formula & space group & case & method & remark & result \\
\hline
SiO2(101) surface (α-cristobalite) bearing 4.9 OH/nm² as single silanols & - & reaction O-Si(OEt)3* → O-SiH(OEt)2* + MeCH=O (β-hydride elimination; following O-H* + Si(OEt)4 → O-Si(OEt)3* + EtOH; the grafted Si is bonded to one O of the surface), surface supercell of 1.63 nm² & ωB97M-V//r²SCAN+rVV10 with a CCSD(T) cluster correction & not checked against measurements & energy barrier 3.52 eV; E_b,rev referenced to the adsorbed products 1.61 eV \\
3C-SiC & F-43m & Mo on Si's site, 3C polytype, charge 0, spin 1, about Td symmetry, nucleus: Mo with 4 C at 2.03 Å, part of the defect and with the most spin & r²SCAN on HSE06 geometries & transition-metal guests' couplings missed their lab check; the orbital term is left out, and may be large & ⁹⁵Mo Fermi contact coupling 49.8 MHz; molybdenum-95 axial hyperfine coupling b (A∥ = a + 2b) 0.00 MHz \\
TiN(111), with a full layer of NH in the places of the next N & - & one impact of a neutral 25 eV Ar atom, θ_i = 0°, impact parameters 1.44 Å to H (1.0 Å above the top) and 1.54 Å to H (1.0 Å above the top), T = 0 K, depth zero at the host's topmost atom and positive inward & r²SCAN molecular dynamics & one trajectory, not a mean & distance from the projectile to the nearest atom at 1.2 fs 2.99 angstrom; distance from the projectile to the nearest atom at 7.1 fs 2.45 angstrom; distance from the projectile to the nearest atom at 13 fs 2.00 angstrom; distance from the projectile to the nearest atom at 19 fs 1.85 angstrom; distance from the projectile to the nearest atom at 26.6 fs 1.94 angstrom; distance from the projectile to the nearest atom at 36.8 fs 1.74 angstrom \\
gaseous SbCl3(py) & - & name: trichloro(pyridine)antimony & ωB97X-D3(BJ) & - & stockholder (Hirshfeld) charge on Sb 0.45 e; minimum Hirshfeld atomic charge q(Cl) -0.24 e; highest q_Hirshfeld among the Cl atoms -0.19 e; Hirshfeld charge on the pyridine ligand 0.17 e \\
cubic TaC & Fm-3m & vacancy-assisted calcium migration, Ta-site substitutional–vacancy pair, vacancy also on the Ta site & optB86b-vdW on r²SCAN geometries & not checked against measurements; a saddle isn't fully relaxed; activation energies built on it missed their lab check & barrier to long-range 3D migration 5.55 eV; energy of the highest solute–vacancy exchange transition state above the lowest-energy solute–vacancy pair 4.31 eV \\
reaction Ir(hfac)(CO)2* → Ir(CO)2* + hfac* on Ir(111) precovered with 6.2 CH3 per nm² & - & 1.61 nm² cell, hfac: hexafluoroacetylacetonate & harmonic transition-state theory on optB88-vdW//rev-vdW-DF2 & the same calculation in rev-vdW-DF2 missed its lab check on clean surfaces' barriers; the barrier may be too high, as the path starts above the reactants' lowest state; may be too fast, as any rise to the separated fragments isn't counted & log10 k_f(200 °C) in s⁻¹ -10.1; log10 k_f(300 °C) in s⁻¹ -6.1; log10 k_f(400 °C) in s⁻¹ -3.2; log10 of the reactive uptake coefficient at 300 °C, excluding site blocking by the layer -10.1 \\
aqueous cleavage of the Si-H bond of SiH2(CH3)-H (a cluster model of hydrogen-rich SiC or SiCO) by HF & - & 1 M etchant, +3 explicit H2O, direct reaction, no adduct formed & ωB97M-V/C-PCM//B3LYP-D4 & this method missed its lab check & free energy of the pre-reaction complex with respect to the isolated reactants at 25 °C 29.6 kJ mol⁻¹; transition-state Gibbs energy with respect to the separated reactants at 25 °C (Si-F bond forming, Si-H bond breaking, 4 hydrogen transfers) 106.3 kJ mol⁻¹; relative free energy of the product complex (PC) at 25 °C, with the sum of the isolated reactants set to zero -55.5 kJ mol⁻¹ \\
the first intermediate in the aqueous cleavage of the Zr-O bond of Zr(OH)3-OZr(OH)3 (a cluster model of ZrO2) by HF with H3O⁺ & - & 3 further explicit waters, etchant at 1 mol/L, its parts already together, a path on which the metal first binds the new group; at this point: with the bond whole and a new group other than water on the metal & B3LYP-D4/C-PCM & - & d(Zr–O) for the bond to the leaving group 1.979 angstrom; interatomic distance between Zr and F in the new bond 2.004 angstrom; angle between the newly bound group and the leaving group at the reaction center 103 degrees \\
a-InZnO (In:Zn = 2:1) & - & O atom (neighbours Zn at 2.01 Å (which has 4 O), In at 2.11 Å (5 O), In at 2.20 Å (5 O), In at 2.32 Å (4 O); 3.29 Å from the defect) at an O vacancy (charge 0; the missing O was bonded to 3 In; nearest metals In at 1.4 Å, In at 2.1 Å, In at 2.4 Å, In at 3.3 Å and In at 3.3 Å) & r²SCAN with a full core hole & such values missed their lab check; a learned potential made the glass & O K-edge XAS onset shift vs. the same atom in the defect-free structure -0.17 eV; centre-of-gravity shift of the O K-edge absorption spectrum with respect to the same atom in the defect-free cell 0.13 eV \\
amorphous InGaZnO_x (In/Ga/Zn molar ratio 2/1/3) & - & O atom (bonded to 2 In and 2 Zn; 3.58 Å from the defect) at an O vacancy (charge 0; the missing O was bonded to 1 In and 3 Zn; nearest metals In at 1.4 Å, Zn at 1.9 Å, Zn at 2.0 Å, Zn at 2.2 Å and Zn at 3.2 Å) & LAK on r²SCAN geometries & such values missed their lab check; a learned potential made the glass & C_Q(¹⁷O) -2.84 MHz \\
aqueous In–N oxidation reaction between Br2 and the InCl2(H2O)–NH2 molecular cluster model of InN & - & 3 more waters included explicitly, 1 mol dm⁻³ etchant, oxidation proceeds stepwise & ωB97M-V/SMD//B3LYP-D4 & this method missed its lab check; includes the metal's uptake of water; the metal may hold too few waters & relative free energy of the product complex (PC) at 25 °C, with the sum of the isolated reactants set to zero -16.7 kJ mol⁻¹ \\
suspended 6-cation-layer-thick TiO2 membrane cut parallel to the (101) plane of anatase (I41/amd) & - & (2×1) surface supercell, unpassivated, 2 La_Ti + 1 V_O per 39 Å², dopants in the top cation layer & r²SCAN+rVV10 & this method missed its lab check & seg. energy w.r.t. mid-film (negative means favorable) -0.262 eV per La \\
OH⁻ attack on an In(OH)2(H2O)-PH2 cluster representing InP with In–P bond rupture in aqueous medium & - & hydrolysis in 1 M etchant with 3 extra explicit solvent waters & ωB97M-V/C-PCM//B3LYP-D4 & this method missed its lab check; includes the metal's uptake of water; the metal may hold too few waters & relative Gibbs free energy of TS1 vs. separated reactants (In–P cleavage, 25 °C) 46.6 kJ mol⁻¹; G(INT) − G(separated reactants), bond broken, no new non-aqua group on the metal, 25 °C 36.0 kJ mol⁻¹ \\
nitrided SiO2/4H-SiC (polar faces) & - & O atom (bonded to 3 Si at 1.72 to 1.83 Å; 4.4 Å from the defect's centre; 3.5 Å into the amorphous SiO2 from the interface at the C face (000-1) of 4H-SiC) at an O vacancy (charge +2; 4.3 Å into the amorphous SiO2 from the interface at the C face (000-1) of 4H-SiC) in a stack & HSE06 ΔSCF & atoms' shifts narrowly missed their lab check; one small model of the interface; atoms move off their sites & O 1s binding energy shift relative to the average inside the defect-free amorphous SiO2 3.29 eV \\
the gas-phase protolysis Ta(OH)2Br3 + H2O → Ta(OH)3Br2 + HBr & - & - & CCSD(T)//ωB97X-D3(BJ) & the same calculation in ωB97M-V missed its lab check on activation energies; a lower saddle may exist; its basis overbinds saddles with such heavy atoms, so the barrier is probably too low & ΔH_TS (298 K, singlet, step 2 of 2, vs. separated reactants) -7.8 kJ mol⁻¹ \\
β-Si3N4(0001) surface with 6.0 Si-H and 6.0 NH groups per nm² & - & etch step (*N)2(*NH)SiH + HF(g) + H2O(g) → (*N)2SiHF···*NH2 + H2O(g) (HF adding across the Si-N back bond (to *NH), with H2O as the proton's relay), in-plane cell area of 1.50 nm² & transition-state theory on HSE06-D3(BJ)//r²SCAN+rVV10 & r2SCAN+rVV10 missed its lab check on barriers; a lower path may exist & common logarithm of the rate coefficient in s⁻¹ for crossing the barrier from the adsorbed state at 25 °C -8.6; common logarithm of the rate coefficient in s⁻¹ for crossing the barrier from the adsorbed state at 250 °C -0.2; common logarithm of the rate coefficient in s⁻¹ for crossing the barrier from the adsorbed state at 600 °C 4.2 \\
bare tetragonal SrTiO3(001), TiO2-ended & - & ordered monolayer of the alcohol C8H18O (R-OH → RO* + H*, R = octyl, H* on a surface anion), 4.95 molecules per nm², 3 per cell & optB88-vdW on rev-vdW-DF2 geometries & not checked against measurements & grafting energy per molecule from the vapour onto the ungrafted surface (favourable when negative) -2.21 eV \\
splitting of the Ti–N bond of Ti(OH)3-NH2 (a molecular model of the oxidised surface of titanium nitride) on reaction with HCl in water & - & 3 additional explicit water molecules, 1 M preassociated etchant, incoming ligand binds to the metal first & LC-ωPBE-D3(BJ)/SMD//B3LYP-D4 & this method missed its lab check; the metal has fewer neighbors than in many solids, so may react far more easily than its film; the metal may hold too few waters; ωB97M-V's barriers on metals are below measured ones & ΔG‡ at 25 °C (maximum rise in G from the reactants or any prior minimum) 45.3 kJ mol⁻¹; log10 of the Eyring rate constant per bond (s⁻¹) at 25 °C and 1 M preassociated etchant 4.8 \\
sapphire (Al2O3) & - & defect pair of a nitrogen-on-oxygen substitution and a zirconium-on-aluminum substitution, charge -1, spin 1/2, about C1 symmetry, nucleus: Al with 6 O at 1.81 to 1.99 Å, 3.58 Å from the atom with the most spin & HSE & - & ²⁷Al quadrupolar coupling constant -4.45 MHz; quadrupolar asymmetry parameter η_Q 0.54; Voronoi atomic spin population ρ 0.003 electrons; integrated s spin density inside the atomic PAW sphere 0.002 electrons; site-projected net spin of p character (PAW sphere) 0.001 electrons; d-orbital spin population in the atom's PAW sphere 0.001 electrons \\
gas-phase reaction Hf(SiMe3)(OMe)3 → Hf(OMe)3 + SiMe3 & - & - & a collision-limit estimate on CCSD(T)//PBE0-D3(BJ) & not checked against measurements & upper-bound log10 k(p→∞) at 200 °C, with k in s⁻¹ -10.1; upper-bound log10 k(p→∞) at 300 °C, with k in s⁻¹ -4.9; upper-bound log10 k(p→∞) at 400 °C, with k in s⁻¹ -1.2 \\
Ta monomer at a close-packed step on Nb(110) & - & - & RPBE & the slab's magnetism may be an artefact & E(step foot) − E(terrace) -1.256 eV \\
beta-Ga2O3 & C2/m & Fe on Ga's site next to Ge on Ga's site, charge +1, spin 5/2, on the Ga site with 4 O at a mean 1.84 Å and the Ga site with 6 O at a mean 2.00 Å, about C1 symmetry, nucleus: O with 3 Ga at 1.87 to 2.09 Å and 1 Fe at 2.05 Å, 2.05 Å from the atom with the most spin & DD-PBE0 on HSE06 geometries & - & a_iso(¹⁷O) -9.98 MHz; anisotropic ¹⁷O hyperfine coupling constant b (A∥ = a + 2b) -2.86 MHz; ¹⁷O NQCC -2.59 MHz; Voronoi atomic spin population ρ 0.087 electrons \\
the gas-phase silylation CoCl2 + SiHCl3 → Co(SiCl3)Cl + HCl & - & - & ωB97X-D3(BJ) & a ground state's spin is unsure & Co-Si bond length in the first product (bond formed by the reaction) 2.38 angstrom; Mayer bond order between the newly bonded Co and Si atoms in the first product 0.93; q_Co (Hirshfeld, product 1) 0.47 e \\
cleavage of Zr-O in Zr(OH)3-OZr(OH)3 by HOOC-COOH in water, Zr(OH)3-OZr(OH)3 being a cluster model of ZrO2 & - & 1 M etchant, 3 more waters treated explicitly, bond from the metal to the incoming group forms first & PBE0-D3(BJ)/SMD//B3LYP-D4 & this method missed its lab check; the metal has fewer neighbors than in many solids, so may react far more easily than its film; the metal may hold too few waters; ωB97M-V's barriers on metals are below measured ones; forms with a further bridge, which can be much lower, were left out & Gibbs free energy of activation ΔG‡ at 25 °C for the greatest climb from the reactants or any previously reached minimum (whether or not on the path) 48.9 kJ mol⁻¹; base-10 logarithm of the per-bond Eyring rate in s⁻¹ at 25 °C and an etchant concentration of 1 mol L⁻¹ 4.2 \\
tetragonal IrO2 & P42/mnm & lithium interstitial & r²SCAN & not checked against measurements & solution energy of Li relative to bulk Li -1.47 eV \\
Si vacancy near the interface of nitrided SiO2 on Si(110) & - & site with 4 bonded Si neighbours, 2.7 Å into Si from interface 1 & HSE & one site in one model; a nearby site is lower; a lower state of another sort isn't counted; the defect moves or rebonds away from this site; includes a wider rearrangement of the stack; its rebonding leaves an atom further out short of a bond; not converged with the cell's size; this method missed its lab check & defect level (+1/0) above E_V of silicon 0.32 eV; CTL (+1/0) depth below the Si CBM 0.80 eV; (+1/0) charge transition level above the VBM of amorphous SiO2 3.80 eV; CTL (+1/0) depth below the a-SiO2 CBM 3.67 eV \\
tetragonal TiAl & P4/mmm & freestanding 1.14-nm-diameter nanowire oriented along the [110] direction, indices of the four-atom cell, 18 atoms per repeat (Al9Ti9), 300 K, axial current, projected onto atomic spheres & r²SCAN & magnetic here, unlike the bulk, perhaps spuriously; another spin state competes & relative contribution of under-coordinated atoms to the ballistic conductance 71.0 % \\
pristine molybdenum (110) substrate & - & surface Mo atom (bonded to 10 Mo, and to 2 C of the adsorbate; 0.1 Å above the adsorbate-free surface's top heavy atom) beside intact adsorbed RuCp2, adsorbed at a surface density of 0.89 × 10¹⁴ per cm² & r²SCAN ΔSCF on r²SCAN+rVV10 geometries & its lab check passed, but had no case like this; partly dissociated, with a bond stretched by over 18% & Mo 3d5/2 core-level binding energy (CLBE, Fermi-level reference, aligned to one measured peak) 227.83 eV; Mo 3d5/2 core-level shift with respect to the substrate line -0.07 eV; initial-state contribution to the Mo 3d5/2 core-level shift relative to the substrate peak 0.02 eV; final-state term of ΔE_B(Mo 3d5/2) relative to the substrate peak -0.09 eV \\
ordered Hf0.5Zr0.5O2 & Pc & defect pair of a magnesium-on-hafnium substitution and an oxygen monovacancy, polar orthorhombic phase, Hf and Zr in alternate (001) planes, charge -1, spin 1/2, on the O site with 2 Hf and 1 Zr at a mean 2.11 Å, about C1 symmetry, nucleus: O with 1 Hf at 2.01 Å, 1 Zr at 2.10 Å and 1 Mg at 2.12 Å, 3.14 Å from the atom with the most spin & HSE & - & site-projected net spin of p character (PAW sphere) 0.014 electrons \\
gaseous ScCl3(NMe3)⁻ & - & doublet, anion of: trichloro(trimethylamine)scandium & ωB97X-D3(BJ) & - & shortest centre–ligand Sc–Cl bond distance 2.435 angstrom; maximum Sc–Cl distance (central atom to ligand) 2.473 angstrom; Sc–N interatomic distance 2.418 angstrom; θ_min(Cl–Sc–Cl) 113 degrees; maximum Cl–Sc–Cl valence angle 128 degrees; minimum bond angle θ(Cl–Sc–N) 87 degrees \\
wurtzite BeO & P63mc & vacancy of O, net spin 1 μB at charge -1 and 0 μB at charge -2 & HISS & one charge is never the lowest (negative U); this method missed its lab check & (1−/2−) CTL above the VBM 9.03 eV; (1−/2−) CTL below the CBM 1.81 eV \\
rutile-phase TiO2 doped substitutionally with 1 In in place of Ti and interstitially with 1 H per 16 formula units & - & stress-free P1 structure, lowest-energy arrangement identified & DD-PBE0 on r²SCAN+rVV10 geometries & not checked against measurements; the rutile cell can't hold a distortion that may lower it & calculated band gap 3.20 eV \\